First-principles data

cyclo[C(CH3)(NCH3)N(CH3)Si] surface species on iridium (111); rev-vdW-DF2; minimum adsorbate–surface N–Ir distance: 2.13 Å; minimum adsorbate–surface C–Ir distance: 2.17 Å; minimum adsorbate–surface Si–Ir distance: 2.29 Å; longest C–N bond in the adsorbed species: 1.50 Å; carbon–carbon bond length in the adsorbate: 1.53 Å; C-Si bond length of the adsorbed species: 2.41 Å